rhombohedral LaSr$_2$N$_2$ (space group R$\bar{3}$m) / PBEsol / magnetic moment 0.00 Bohr magnetons per atom
Tl4BSe3Br (space group R3m) / PBEsol / magnetic moment 0.00 Bohr magnetons per atom
tetragonal CdMg$_2$ (space group I4/mmm) / PBEsol / magnetic moment 0.00 Bohr magnetons per atom
cubic SnNi$_4$ScH (space group F$\bar{4}$3m) / r²SCAN (remark: the magnetic order is undecided) / magnetic moment 0.05 Bohr magnetons per atom
Nb2CS2 (space group R-3m) / r2SCAN+rVV10 / magnetic moment 0.00 Bohr magnetons per atom
orthorhombic Na$_2$Si$_3$O$_7$ (space group Cmc2$_1$) / r2SCAN+rVV10 / magnetic moment 0.00 Bohr magnetons per atom
orthorhombic AuBrCl$_2$ (space group C222$_1$) / rev-vdW-DF2 / magnetic moment 0.00 Bohr magnetons per atom
cubic Zn$_6$GeO$_8$ (space group Fm$\bar{3}$m) / r²SCAN / magnetic moment 0.00 Bohr magnetons per atom
Na4WMo3O14 (space group P21) / r2SCAN+rVV10 / magnetic moment 0.00 Bohr magnetons per atom
monoclinic InKI$_2$Br$_2$ (space group Cc) / r2SCAN+rVV10 / magnetic moment 0.00 Bohr magnetons per atom
CaYAlO4 (space group I4mm) / r2SCAN+rVV10 / magnetic moment 0.00 Bohr magnetons per atom
cubic MoMgBa$_2$O$_6$ (space group Fm$\bar{3}$m) / r2SCAN+U / magnetic moment 0.00 Bohr magnetons per atom
monoclinic Li$_2$SO$_4$·H$_2$O (space group P2$_1$) / r²SCAN / magnetic moment 0.00 Bohr magnetons per atom
hexagonal Cu$_4$KP$_2$ (space group P6$_3$/mmc) / r2SCAN+rVV10 / magnetic moment 0.00 Bohr magnetons per atom
monoclinic CuTe$_2$Br (space group P2$_1$/c) / HSE06+D3 / magnetic moment 0.00 Bohr magnetons per atom
tetragonal In$_3$K$_2$ (space group I4/mmm) / r2SCAN+rVV10 / magnetic moment 0.00 Bohr magnetons per atom